DFT results

| compound | system | theory | remark | lowest principal elastic dipole moment at charge -1 and EF = Ev (positive sign: defect expands the lattice) [eV] | intermediate principal value of the elastic dipole tensor (positive = expansive) for charge state -1, Fermi level at the VBM [eV] | highest principal component of the elastic dipole tensor, P_max (charge state -1, Fermi level at the valence band maximum, positive for expansion of the host) [eV] |
|---|---|---|---|---|---|---|
| monoclinic HfO2 | Ba-on-Hf substitution neighboring the Cu interstitial, energetically preferred configuration in each charge state | DD-r2SCAN | not checked against measurements | 20.9 | 32.3 | 44.4 |